Calculated properties

A H interstitial defect (Hᵢ) in monoclinic hafnia (charge -1, no free-carrier scattering, 1e20 defects/cm³, axes a < b < c) was studied in PBEsol (partly with r2SCAN force constants) + T-matrix and Boltzmann transport (remark: the same calculation in r2SCAN missed its lab check on dopants that give free carriers; the defect's scattering is probably a little low; the host's anharmonic force constants fit less well than usual), where its lattice thermal conductivity at 300 K (along a) equals 11.4 W/(m K), its lattice thermal conductivity at 300 K (along b) equals 13.1 W/(m K) and its lattice thermal conductivity at 300 K (perpendicular to a and b) equals 9.88 W/(m K).
The etch step (*O)2SiF2 + CH3F(g) → (*O)SiF3 + *OCH3 (CH3F breaking the Si-O back bond; once the site has reacted with 1 HF) on SiO₂ (amorphous, OH surface density 4.1/nm²) (at the Si that starts bonded to F at 1.57, F at 1.58, O at 1.60 and O at 1.61 Å, whose 1.61 Å bond breaks, 1.45 nm² cell) was studied in transition-state theory on HSE06-D3(BJ)//r2SCAN+rVV10 with a CCSD(T) cluster correction (remark: r2SCAN+rVV10 missed its lab check on barriers; one patch of a glass that a learned potential made; one site of one small amorphous model; the surface is metastable, as it has a lower form), where its log10 of the rate of crossing the barrier in s⁻¹ (from the gas at 1 Torr, per free site, 25 °C) equals -36.6, its log10 of the rate of crossing the barrier in s⁻¹ (from the gas at 1 Torr, per free site, 250 °C) equals -20.2, its log10 of the rate of crossing the barrier in s⁻¹ (from the gas at 1 Torr, per free site, 600 °C) equals -11.2, its log10 of the rate constant of crossing the barrier in s⁻¹ (from the adsorbed state, 25 °C) equals -31.8, its log10 of the rate constant of crossing the barrier in s⁻¹ (from the adsorbed state, 250 °C) equals -13.3 and its log10 of the rate constant of crossing the barrier in s⁻¹ (from the adsorbed state, 600 °C) equals -3.4.
the gas-phase dissociative electron attachment e⁻ + HfCl(OMe) → Hf(OMe) + Cl⁻ was studied in B2GP-PLYP-D3(BJ)//ωB97X-D3(BJ) (remark: not checked against measurements; the spin-orbit correction may lower a closed shell slightly too much), where its thermochemical threshold energy at 0 K equals 1.78 eV.
pyridine adsorbed on a free monolayer of WSe2 (coverage 0.66 per nm², intact) was studied in r2SCAN+rVV10, where its deformation energy of the surface equals 0.00 eV, its deformation energy of the adsorbate equals 0.00 eV, its interaction energy of the deformed adsorbate and surface equals -0.46 eV and its nonlocal dispersion term of the adsorption energy equals -0.32 eV.